ZrPtGa intermetallic (P-62m, no. 189) / r2SCAN meta-GGA / E_form -1.1 eV per atom